Calculated properties

Calculations on Mg at the Σ11 (332)[1-10] symmetric tilt grain boundary in bcc Mo (one solute atom per 0.93 nm²) with DFT-r2SCAN (remark: not checked against measurements) yield a solute energy at the most stable free-surface site on either side of the fracture, relative to substitutional solution in bulk Mo (negative = segregates) of -1.87 eV.